Task: estimate the r2SCAN meta-GGA result for BaCl6LaNa (P3, #143).
Answer: ε∞ 3.21, wavenumber of the softest optical phonon 68 cm-1, highest zone-centre vibrational frequency including the LO shift 238 cm-1 and ν(Na) for oscillation in unison with its own images 121 cm-1

Task: estimate the r2SCAN meta-GGA result for Cl2O11Te4Zr2 (P-1, #2).
Answer: ε∞ 4.39